Simulation summary

rhombohedral Rh3Te8 (space group R-3, rhombohedral), bromine at the tellurium position (Br(Te)) (4-fold site), 1/24 substitution | AM05 | electronic density of states near the Fermi level (within about 0.4 eV) 0.361 states/eV per atom
trigonal Ga3N2P (space group P3m1, trigonal) | r2SCAN+D3(BJ) | electronic density of states near the Fermi level (within about 0.4 eV) 0.052 states/eV per atom
Pb6CdTe7 (space group I4/mmm), neutral Cd-on-Pb antisite (site 1 of 3), 28-atom cell, from the pure elements | mBEEF (remark: doubtful: it includes the strain energy of another functional's geometry) | E_f 0.19 eV
monoclinic Ti6Ni2N(100) surface (space group C2/m, monoclinic), 15.1 Å thick | HISS | computed E_gap 0.00 eV
SnSi13 (space group I-4m2), neutral H interstitial, 28-atom cell | DFT (r2SCAN) | maximum host-atom displacement 0.633 Å
TiCu2Al (space group Fm-3m), Nb substituting for Cu, 1 in 16 | vdW-DF3-opt1 (remark: doubtful: it includes the strain energy of another functional's geometry) | ΔE_sub 1.28 eV
monoclinic CaCoAsO4F (space group C2/c, monoclinic), neutral calcium vacancy (V(Ca)), 32-atom supercell, referenced to the pure elements | DFT-PBEsol | E_f 6.46 eV
tetragonal BaCuGa3(100) surface (space group I4mm, tetragonal), 6.6 Å thick | DFT (r2SCAN) | workfunction 3.31 eV
Ti2AlC MAX phase, molybdenum at the titanium position (Mo(Ti)), 1/16 substitution | revTPSS (remark: doubtful: it includes the strain energy of another functional's geometry) | ΔE_sub 0.64 eV
BaCa (space group P4/nmm), (100) surface, 11.7 Å film | DFT-PBEsol | surface energy γ 0.44 J/m^2
orthorhombic ordered Zr0.5Ti0.5CoGe (space group Pmn21, orthorhombic) | DFT-PBEsol | electronic density of states near the Fermi level (within about 0.4 eV) 0.763 states/eV per atom | ΔH_mix relative to ZrCoGe (Pnma) and TiCoGe (Pnma) 16.72 meV per atom
rhombohedral Hf2CSn(11-20) surface (space group R3m, rhombohedral), 9.9 Å thick | HSEsol (remark: doubtful: it includes the strain energy of another functional's geometry) | surface energy γ 2.36 J/m^2
tetragonal Mn4Pd5Ag (space group P4/mmm, tetragonal) | DFT (r2SCAN) (remark: not the ground state) | electronic density of states near the Fermi level (within about 0.4 eV) 0.338 states/eV per atom | spin polarization ratio near the Fermi energy -25.57 % | maximum local spin moment 4.252 μB
orthorhombic NiMoO4 (space group Cmcm, orthorhombic) | r2SCAN+rVV10 | magnetic moment per atom 0.33 μ_B/atom
monoclinic Au3CuIn(001) surface (space group P21/c, monoclinic), 8.3 Å thick | PET-OMat-S (machine-learned potential) | surface energy γ 0.70 J/m^2
cubic Ti2NbIn(110) surface (space group Fm-3m, cubic), 6.9 Å thick | r2SCAN+rVV10 | electronic density of states near the Fermi level (within about 0.2 eV) 1.384 states/eV per atom